According to transition-state theory on r²SCAN+rVV10, the reaction [C9H15N2]* + Ru(tmm)(CO)3 → [C9H15N2]Ru(tmm)(CO)2* + CO (Ru(tmm)(CO)3 = tricarbonyl(trimethylenemethane)ruthenium) at a full inhibitor layer of 1,3-diisopropylimidazol-2-ylidene (bound by IiPr → C9H15N2* + ½ H2; 1.7 per nm²) on bare TiN(100) (1.78 nm² cell, gas at 10 Pa) (remark: not checked against measurements; from a constrained structure, not a true saddle; its electronic state is in doubt; the final products' energy is unknown; with estimated vibrations) has a base-10 logarithm of the per-site net rate in s⁻¹ at 150 °C, assuming no competing reactions of -48.8, a base-10 logarithm of the per-site net rate in s⁻¹ at 250 °C, assuming no competing reactions of -39.9 and a base-10 logarithm of the per-site net rate in s⁻¹ at 350 °C, assuming no competing reactions of -33.9.

According to r²SCAN+rVV10, the reaction O-H* + MoCl5 → O-MoCl4* + HCl at a full inhibitor layer of bis(dimethylamino)dimethylsilane (bound by SiMe2(NMe2)2 + H* → SiC4H12N* + C2H7N; 1.7 per nm²), less one molecule per cell, on amorphous HfO₂ film surface with an areal OH density of 6.7/nm² (surface cell area 1.19 nm²) (remark: an unconfirmed saddle; one patch of a glass that a learned potential made) has a reacting H···Cl separation at the transition state of 1.49 Å, a reacting Mo···O separation at the transition state of 1.73 Å, a minimum reacting O-H separation at the transition state among 3 of 0.97 Å, a longest reacting O–H distance at the TS (of 3) of 2.80 Å and a reacting Mo···Cl separation at the transition state of 4.92 Å.

According to transition-state theory on rev-vdW-DF2//r²SCAN+rVV10, the reaction HfI4 → HfI3* + I* at a full inhibitor layer of butylphosphonic acid (bound by BuPO3H2 → PC4H10O3* + ½ H2; 5.4 per nm²) on clean copper (111) surface (at a gas pressure of 10 Pa, in a 1.48 nm² simulation cell) (remark: not checked against measurements; a higher saddle may lie on the way; a surface atom is drawn up, over an unknown barrier; an inhibitor lifts off the surface, over an unknown barrier; an unconfirmed saddle; includes a rearrangement of the surface; the inhibitors move aside, over an unknown barrier; with estimated vibrations) has an Arrhenius activation energy for reaction from the adsorbed state (250 °C) of 0.29 eV, a log10(k/s⁻¹) from the adsorbed state at 250 °C of 9.9 and a log10 of forward reaction events per site per second at 250 °C, disregarding the reverse reaction of -1.8.

According to rev-vdW-DF2//r²SCAN+rVV10, the reaction C4H9S* → C4H8 + SH* at a full inhibitor layer of butanethiol (bound by BuSH → C4H9S* + ½ H2; 6.1 per nm²) on bare W(110) (1.48 nm² cell) (remark: r2SCAN+rVV10 missed its lab check on layers' densities and losses) has a barrier height of 1.75 eV, a greatest barrier out of a local minimum on the reaction path of 2.02 eV, a ΔE_rxn (adsorbed products) of 1.55 eV, a ΔE_rxn to the separated products of 1.91 eV and an energy cost of desorbing the volatile by-product of 0.36 eV.

At the rev-vdW-DF2//r²SCAN+rVV10 level, tricarbonyl(trimethylenemethane)ruthenium adsorbed on a full inhibitor layer of (dimethylamino)dimethyl(octyl)silane (bound by SiMe2(nOct)(NMe2) → SiC12H28N* + ½ H2; 1.9 per nm²) on clean ruthenium (0001) surface (surface cell area 1.57 nm²) (remark: not checked against measurements; it binds more strongly between the inhibitors) shows an adsorption energy of the intact molecule, negative when bound of -0.83 eV.

At the transition-state theory on r²SCAN+rVV10 level, the reaction AlH3(NMe3) → AlH3* + NMe3 (AlH3(NMe3) = trihydrido(trimethylamine)aluminium) on amorphous SiO₂ film surface with an areal OH density of 4.1/nm² (at a gas pressure of 10 Pa, in a 1.45 nm² simulation cell) (remark: this method missed its lab check on sticking probabilities; one patch of a glass that a learned potential made; the saddle may be that of another motion; the slab has a lower form) shows a lg(A/s⁻¹) for the forward reaction of the adsorbed reactant, T = 250 °C of 13.2 and a log10(k/s⁻¹) from the adsorbed state at 250 °C of 4.6.